Calculated properties

| Crystal | System | Functional | Remark | r(Si_attacked···Si_leaving) [Å] | Si–Cl distance (attacked atom to the molecule's Cl) [Å] | Cl(molecule)–H(transferred) distance [Å] | Distance between the leaving Si and the transferred H [Å] |
|---|---|---|---|---|---|---|---|
| amorphous Si40O70 (SiOₓ, x = 1.75) | reaction Si-Si + HCl → Si-Cl + H-Si of one molecule with one Si-Si bond, at one 2.29 Å bond picked as typical, with the attacked Si bonded to 3 O and 1 Si, and the leaving Si to 3 O and 1 Si at angles of 108°, 109° and 111° to the bond, in the product | r²SCAN+rVV10 | the glass is a bond-switching model | 3.96 | 2.00 | 4.63 | 1.46 |